Simulation summary

When Pt at an interstitial site in 4H-CSi (neutral defect in the 4H polytype) is calculated with r2SCAN, the shortest Pt–C distance around Pt (×2) is 2.00 Å, the Pt–C stretching force constant for the 2 nearest C neighbors is 19.7 eV/Å², the minimum platinum–silicon separation r_min is 2.12 Å, the spring constant for stretching between platinum and the closest silicon atom is 23.6 eV/Å², the Pt–C distance (3rd nearest C atom) is 2.22 Å and the Pt–C bond-stretching force constant k (3rd closest C atom) is 7.7 eV/Å².